r²SCAN predicts that Mn impurity in the Σ5 (001) twist GB of fcc Cu (solute on the roomiest Cu site, 0.64 nm² of boundary per solute atom) (remark: this method missed its lab check) has a segregation energy relative to a substitutional site in bulk Cu (negative = favorable segregation) of -0.24 eV. r²SCAN predicts that Si at the coincidence interface of Cu(111) with N-terminated WC-type TaN(0001) (substituting for Cu 2.9 Å from the interface plane, one solute atom per 0.66 nm², matched at 4:3 surface cells, rotated by 30°, TaN strained by -0.6% and -0.6%) (remark: not checked against measurements; an idealized interface, with no sites tried inside the TaN) has a segregation energy relative to a substitutional site in bulk Cu (negative = favorable segregation) of 0.00 eV. r²SCAN gives Co at the coincidence interface of Cu(001) with TiN(001) (substituting for Cu 0.9 Å from the interface plane, one solute atom per 0.83 nm², matched at 13:9 surface cells, rotated by 33.7°, TiN strained by 1.5% and 1.5%) (remark: not checked against measurements; an idealized interface, with no sites tried inside the TiN) a segregation energy relative to a substitutional site in bulk Cu (negative = favorable segregation) of -0.31 eV. r²SCAN gives Ru at the Cu/α-Al2O3 coincidence phase boundary, (111) plane of Cu against the Al-terminated (0001) plane of α-Al2O3 (Cu-site substitutional solute 3.6 Å off the interface plane, 1 solute per 0.72 nm², 13:4 surface-cell ratio, 13.9° in-plane rotation, Al2O3 under -4.2% and -4.2% strain) (remark: not checked against measurements; an idealized interface, with no sites tried inside the Al2O3; the cell's two interfaces act on each other across the thin layer) a segregation energy relative to a substitutional site in bulk Cu (negative = favorable segregation) of -0.05 eV.